{"compound": "the reaction HCl* + O* → OH* + Cl* on Al/Ir-terminated IrAl(110)", "method": "optB88-vdW//rev-vdW-DF2", "remark": "not checked against measurements", "reaction energy for separately adsorbed reactants and products [eV]": -0.88}
{"compound": "mono-Cl-terminated Si(100)-(2×1) (one Cl bonded to each dimer atom)", "system": "etch step (*Si)GeCl3 → *SiCl + GeCl2(g) (GeCl2 leaving; once the site has reacted with 2 Cl2; Ge in place of the reacting Si atom), surface area of 1.18 nm² per cell", "method": "HSE06-D3(BJ)//r2SCAN+rVV10 with a ωB97M-V cluster correction", "remark": "r2SCAN+rVV10 missed its lab check on desorption; includes the strain of a crowded layer", "ΔE_rxn (to separated products) [eV]": -0.50, "E_des(product) [eV]": 0.44}
{"compound": "amorphous hydrogenated silicon with 10 at.% hydrogen content (simulated as H₁₂Si₁₀₈)", "system": "reaction Si-Si + HF → Si-F + H-Si of one molecule with one Si-Si bond, at a 2.36 Å bond chosen as representative, where the Si under attack is bound to 4 Si and the departing Si to 4 Si, the latter's back bonds at 88°, 102° and 111° to the bond", "method": "rev-vdW-DF2 on r2SCAN+rVV10 geometries", "remark": "the same calculation in r2SCAN+rVV10 missed its lab check on reaction energies; a learned potential made the glass; other bonds change too; some cells of the glass have a lower form", "reaction energy ΔE referenced to the isolated molecule and the bare glass, negative if favorable [eV]": 0.10}
{"compound": "the reaction Ti(CH3NCH2)(N(CH3)2)2(Cp)* → Ti(N(CH3)2)2(Cp)* + CH3NCH2* on Si-terminated C54-TiSi2(111)", "method": "rev-vdW-DF2", "remark": "this method puts whole depositions too far uphill", "reaction energy for separately adsorbed reactants and products [eV]": -1.05}
{"compound": "bare W(110)", "system": "reaction C4H7O* + H2O → butanal + OH* at a full inhibitor layer of butanal (bound by butanal → C4H7O* + ½ H2; 4.0 per nm²), 1.48 nm² cell", "method": "r2SCAN+rVV10", "remark": "this method missed its lab check on layers' densities and losses; other bonds change too", "overall energy change of reaction from isolated reactants to isolated products [eV]": 1.00, "energy of desorption of the volatile product [eV]": 1.38}
{"compound": "the reaction Mo(CH2CHCHCH2)3* → Mo(CH2CHCHCH2)2(CH2CHCCH2)* + H* on Mo(110)", "method": "r2SCAN+rVV10//rev-vdW-DF2", "remark": "this method puts whole depositions too far uphill", "reaction energy for separately adsorbed reactants and products [eV]": -0.71}
{"compound": "the reaction CHOH* → COH* + H* on N/Ti-terminated TiN(100)", "method": "r2SCAN+rVV10//rev-vdW-DF2", "remark": "not checked against measurements", "reaction energy for separately adsorbed reactants and products [eV]": 1.00}
{"compound": "RuH(PF₃)₂* → RuH(PF₃)* + PF₃* on Al-terminated RuAl(100)", "method": "optB88-vdW//rev-vdW-DF2", "remark": "this method puts whole depositions too far uphill; an adsorbate has partly split", "reaction energy for separately adsorbed reactants and products [eV]": 0.25}
{"compound": "OH-terminated amorphous HfO₂ (6.7 OH nm⁻²)", "system": "reaction Hf(NMe2)4 → HfC8H24N4(H)* (in which the surface's O-H bond parts, with what it took from the surface in brackets; Hf(NMe2)4 = tetrakis(dimethylamido)hafnium) at a full inhibitor layer of ethanethiol (bound by EtSH + OH* → C2H5S* + H2O; 3.3 per nm²), less one molecule per cell,, A = 1.19 nm² per cell", "method": "rev-vdW-DF2//r2SCAN+rVV10", "remark": "not checked against measurements; one patch of a glass that a learned potential made", "energy of the adsorbed products relative to the separated reactants [eV]": -1.76}
{"compound": "CH₃CH₂OH(ads) → CH₃CH₂O(ads) + H(ads) on Ru(0001) at a PhEt precoverage of 1.3 nm⁻²", "system": "1.59 nm² cell, PhEt: ethylbenzene", "method": "optB88-vdW//rev-vdW-DF2", "remark": "not checked against measurements", "reaction energy for separately adsorbed reactants and products [eV]": -0.62}
{"compound": "a-SiOCN containing 11 at.% H (Si₄₀O₄₀N₁₈C₁₀H₁₄ cell)", "system": "reaction Si-O + NH3 → Si-NH2 + H-O of one molecule with one Si-O bond, minimum encountered when sampling such bonds", "method": "PBE0-D3(BJ) on r2SCAN+rVV10 geometries", "remark": "the same calculation in r2SCAN+rVV10 missed its lab check on reaction energies; the glass is a bond-switching model", "reaction energy ΔE referenced to the isolated molecule and the bare glass, negative if favorable [eV]": -0.91}
{"compound": "reaction AlH₃Cl* + Cu* → AlH₂Cl* + CuH* on Al-terminated θ-CuAl₂(001)", "method": "optB88-vdW//rev-vdW-DF2", "remark": "this method puts whole depositions too far uphill; the surface itself rearranges", "reaction energy for separately adsorbed reactants and products [eV]": 0.07}